Computed values

Crystal, Space group, Case, Method, Workfunction [eV]
orthorhombic Ni4Pb3Sn(102) surface, Pmmn, no spin, r²SCAN, 4.19
hexagonal Hf3Ti2Sb3(10-11) surface, P63/mcm, -, r²SCAN, 3.74
orthorhombic GdPd5(131) surface, Cmmm, -, r²SCAN, 4.31
monoclinic Th5Rh2(100) surface, C2/c, -, r²SCAN, 2.66
Mg6Cu2In, Immm, (110) surface, r²SCAN, 3.84
rhombohedral Cu6Ge(21-31) surface, R-3, -, r²SCAN, 4.87
orthorhombic FeNiSi(112) surface, Pnma, -, r²SCAN, 4.76
hexagonal Er5Ge3N(10-12) surface, P63/mcm, -, r²SCAN, 2.90